Computed values

Q: What does DFT-r2SCAN give for Ca6FeN5 [P6_3/mcm]?
A: The root-mean-square displacement of Ca along one axis at 0 K is 0.049 Å, the root-mean-square displacement of Fe along one axis at 0 K is 0.041 Å and the root-mean-square displacement of N along one axis at 0 K is 0.064 Å.

Q: What does DFT-r2SCAN give for Mo4Co2C [Fd-3m]?
A: The root-mean-square displacement of Mo along one axis at 0 K is 0.033 Å, the root-mean-square displacement of Co along one axis at 0 K is 0.039 Å and the root-mean-square displacement of C along one axis at 0 K is 0.051 Å.

Q: What does DFT-r2SCAN give for Mn4GaAl [P-1]?
A: The root-mean-square displacement of Mn along one axis at 0 K is 0.045 Å, the root-mean-square displacement of Ga along one axis at 0 K is 0.043 Å and the root-mean-square displacement of Al along one axis at 0 K is 0.052 Å.

Task: estimate the r2SCAN+rVV10 result for LaAgGeTe3 [P2_1/m].
Answer: root-mean-square displacement of Ag along one axis at 0 K 0.047 Å, root-mean-square displacement of La along one axis at 0 K 0.039 Å, root-mean-square displacement of Ge along one axis at 0 K 0.054 Å and root-mean-square displacement of Te along one axis at 0 K 0.040 Å

Q: What does DFT-r2SCAN give for CaLuO(BO3) [Pnma]?
A: The root-mean-square displacement of Ca along one axis at 0 K is 0.046 Å, the root-mean-square displacement of Lu along one axis at 0 K is 0.030 Å, the root-mean-square displacement of B along one axis at 0 K is 0.052 Å and the root-mean-square displacement of O along one axis at 0 K is 0.057 Å.

Task: estimate the DFT-r2SCAN result for EuOs2P2 [I4/mmm].
Answer: root-mean-square displacement of Eu along one axis at 0 K 0.038 Å, root-mean-square displacement of Os along one axis at 0 K 0.030 Å and root-mean-square displacement of P along one axis at 0 K 0.045 Å

Task: estimate the DFT-r2SCAN result for Tl2AcPu3O12 [R-3m].
Answer: root-mean-square displacement of Tl along one axis at 0 K 0.048 Å, root-mean-square displacement of Ac along one axis at 0 K 0.034 Å, root-mean-square displacement of Pu along one axis at 0 K 0.028 Å and root-mean-square displacement of O along one axis at 0 K 0.065 Å

Task: estimate the DFT-r2SCAN result for ScFe6Ga6 [Immm].
Answer: root-mean-square displacement of Sc along one axis at 0 K 0.049 Å, root-mean-square displacement of Fe along one axis at 0 K 0.039 Å and root-mean-square displacement of Ga along one axis at 0 K 0.042 Å